Simulation summary

Compound	Space group	System	Method	Remark	Result
In2PBr	Pmn21	-	SevenNet-0 (machine-learned potential)	doubtful: it relaxed to a cell whose proportions differ from the given one's by over 8%	heat of formation -0.30 eV per atom
Hf₂Zr₂H₇O	Pm	superlattice period 2 + 2	AM05	doubtful	density of states N(E) averaged over approximately E_F ± 0.4 eV 0.287 states/eV per atom